formula  space group  system  functional  calculated band gap [eV]
Sn5Ge4Si  Cm  +2% uniaxial strain along [010]  revTPSS  0.0